formula & case & theory & remark & result \\
\hline
reaction NbI5* → NbI4* + I* on Si-terminated NbSi2(10-12) precovered with 5.2 I per nm² & A = 1.53 nm² & RPBE//rev-vdW-DF2 & it may split as it lands; only an estimate, as no saddle converged; the reactant is unbound in this method, so this means little; the top lies below the separated reactants or products & activation energy (Ea) relative to the adsorbed reactant state -0.24 eV \\
elementary step CH3C(CH3)OH* + * → CH3C(CH3)O* + H* on Pt(111) & - & r2SCAN+rVV10//rev-vdW-DF2 & the same calculation in rev-vdW-DF2 missed its lab check & activation energy (Ea) relative to the adsorbed reactant state 0.74 eV \\
reaction Ru(tmm)(CO)3* → Ru(CO)3* + tmm* on Al-terminated RuAl(100) precovered with 5.0 C2H5 per nm² & 1.61 nm² cell, tmm: trimethylenemethane & rev-vdW-DF2 & this method missed its lab check on clean surfaces' barriers; DFT didn't follow the whole path & activation energy (Ea) relative to the adsorbed reactant state 1.71 eV; apparent activation energy relative to the gas-phase reactant 1.35 eV \\
the reaction Ru(acac)2(CO)2* → Ru(acac)2(CO)* + CO* on Ru(10-15) precovered with 5.9 O per nm² & 1.69 nm² cell, acac: acetylacetonate & optB88-vdW//rev-vdW-DF2 & the same calculation in rev-vdW-DF2 missed its lab check on clean surfaces' barriers; the layer rearranges into a higher form than its reference, and a lower one may exist; the search may have missed a lower arrangement of the layer & activation energy (Ea) relative to the adsorbed reactant state 0.06 eV \\
the reaction SiHCl3* → SiCl3* + H* on Ni/Si-terminated NiSi(111) precovered with 1.9 (EtCp) per nm² & 1.54 nm² cell & r2SCAN+rVV10//rev-vdW-DF2 & the same calculation in rev-vdW-DF2 missed its lab check on clean surfaces' barriers; the saddle is mainly another motion than the bond's breaking & activation energy (Ea) relative to the adsorbed reactant state 0.30 eV \\
decomposition of TiF4* into TiF3* and F* over Si/Ti-terminated TiSi2(131) in the C54 phase (lattice constants ordered a < b < c) & - & optB88-vdW//rev-vdW-DF2 & the same calculation in rev-vdW-DF2 missed its lab check; the barrier may be too low, as DFT didn't follow the whole path & activation energy (Ea) relative to the adsorbed reactant state 0.31 eV; apparent activation energy relative to the gas-phase reactant -2.37 eV \\
HCOOH(ads) → HCOO(ads) + H(ads) on Rh(111) at a PF3 precoverage of 3.0 nm⁻² & A = 1.01 nm² & RPBE//rev-vdW-DF2 & - & activation energy (Ea) relative to the adsorbed reactant state 0.55 eV; reverse activation barrier from the separately adsorbed products 0.92 eV \\
F atom transfer from adsorbed SiFI3 to the Si-terminated Mo5Si3(110) surface, leaving SiI3* & - & RPBE//rev-vdW-DF2 & the path may rise further; only an estimate, as no saddle converged; further bonds break past the saddle; the reactant is unbound in this method, so this means little & activation energy (Ea) relative to the adsorbed reactant state 0.06 eV \\